crystal; case; theory; remark; log10 of the equilibrium fractional coverage by the intact molecule, ignoring reactions (250 °C)
amorphous HfO2 with no terminating surface groups; bis(ethylbenzene)molybdenum adsorbed, 1.19 nm² cell, gas at 10 Pa; transition-state theory on ωB97M-V//r2SCAN+rVV10; "not checked against measurements; crowded by its periodic images; one patch of a glass that a learned potential made"; -0.1